DFT results

Calculations on BaSnTe (P-6m2) with PBEsol yield an ab-plane ρ × λ of 19.57 10⁻¹⁶ Ω m² and a c-axis resistivity scaling figure of merit (ρ0λ) of 16.75 10⁻¹⁶ Ω m².